With hybrid DFT (HSE06), we obtain for Fe replacing Ga complexed with a Li interstitial in wurtzite GaN [No. 186] (charge +1, spin 5/2, about Cs symmetry, nucleus: Fe with 4 N at 1.96 to 1.99 Å, part of the defect and with the most spin) (remark: transition-metal guests' couplings missed their lab check; the orbital term is left out, and may be large) an A_iso(⁵⁷Fe) of -15.6 MHz and an anisotropic ⁵⁷Fe hyperfine coupling constant b (A∥ = a + 2b) of 0.04 MHz.